Computed values

PET-OMat-S (machine-learned potential) run on monoclinic Y5ZrSb6 (yttrium zirconium antimonide) (#12), neutral vacant Y site (site 1 of 3), 36-atom cell, from the pure elements finished: E_f = 3.23 eV
DFT-LDA run on Sc5CO5 (C2/m), neutral O vacancy (site 1 of 3), 33-atom cell, from the pure elements (remark: doubtful: it includes the strain energy of another functional's geometry) finished: E_f = 7.23 eV
r²SCAN run on rhombohedral Ge2N8Si3Sn (#166), neutral Sn antisite on the Si site, 28-atom cell, from the pure elements finished: E_f = 4.32 eV
GGA-PBEsol run on HfZrN2O (I4mm), neutral Zr vacancy, 25-atom cell, from the pure elements (remark: doubtful) finished: E_f = 13.69 eV
r²SCAN run on FeAg2CuO4 (P2/m), neutral Cu vacancy, 32-atom cell, from the pure elements finished: E_f = 2.51 eV
MACE-MPA-0 (machine-learned potential) run on monoclinic CHf2Mo4N5 (#5), neutral C antisite on the N site (site 2 of 3), 36-atom cell, from the pure elements finished: E_f = 1.00 eV
HSE run on Sn4Ge11Si (P3m1), neutral Sn vacancy (site 4 of 4), 48-atom cell, from the pure elements (remark: doubtful: it includes the strain energy of another functional's geometry) finished: E_f = 0.01 eV
GGA-PBEsol run on orthorhombic Ir5RhAl6 intermetallic (#65), neutral Rh antisite on the Ir site (site 2 of 3), 36-atom cell, from the pure elements finished: E_f = -0.34 eV